First-principles data

Formula & Space group & System & Theory & Maximum site-projected spin moment [Bohr magnetons] & observed \\
\hline
NiB2O4 & C2/c & spins parallel & DFT-HSE06 & 1.736 & - \\
Sr$_2$MnF$_6$ & No. 64 & using the Sr$_2$CuF$_6$ cell parameters & DFT-HSE06 & 4.640 & - \\
K2NiF4-type K$_2$MnF$_4$ & - & - & r²SCAN0 & 4.660 & ordered moment = 4.5 μB (tetragonal, for Mn, neutron diffraction) \\
Mn$_3$Cu$_3$Se$_8$ & No. 166 & parallel (FM) spin order & DFT (LDA) & 2.225 & - \\